| formula | space group | experimental value | method | result |
|---|---|---|---|---|
| pyrochlore Mn<sub>2</sub>Gd<sub>2</sub>O<sub>7</sub> | - | - | r²SCAN+U | density ρ 7.11 g/cc; formation energy ΔE<sub>cp</sub> relative to the most competing phases -27 meV atom⁻¹ |
| Rb<sub>19</sub>Cs<sub>5</sub>Te<sub>12</sub> | P-62m, hexagonal | - | DFT-PBEsol | density ρ 3.68 g/cc |
| Sc<sub>2</sub>Ge<sub>5</sub> | Cmmm, orthorhombic | - | DFT-r2SCAN | density ρ 5.18 g/cc; formation energy ΔE<sub>cp</sub> relative to the most competing phases 198 meV atom⁻¹; cohesive energy of the solid 4.24 eV per atom; electronic DOS g(E<sub>F</sub>) 0.41 per eV per atom |
| calcite-type SrCO<sub>3</sub> | - | SrCO3 (strontianite, Pnma): density = 3.7 g/cm³ (298 K) | DFT-r2SCAN | density ρ 3.40 g/cc; formation energy ΔE<sub>cp</sub> relative to the most competing phases 53 meV atom⁻¹; cohesive energy of the solid 6.00 eV per atom |